Computed values

A gain peak (mostly the O-H stretch of weakly hydrogen-bonded OH bonded to Si; the lower in wavenumber of 2 such) in the infrared difference spectrum (after less before, reacting groups only, field normal to the surface, 20 cm-1 line width) of the step Mg-O-H* + HfCl4 → Mg-O-HfCl3* + HCl (earlier: MgCp2 binds at O-H and loses Cp as CpH, then H2O replaces the grafted group's Cp with OH, releasing CpH) on hydroxylated (101) face of α-cristobalite SiO2 with 4.9 OH nm⁻² present as single silanols (cell covering 1.6 square nanometres) was studied in r2SCAN+rVV10 (remark: such values missed their lab check in r2SCAN+rVV10; other bonds also changed, which the equation doesn't show; the product may have lower forms), where its harmonic vibrational wavenumber ν̃ equals 3683 cm^-1.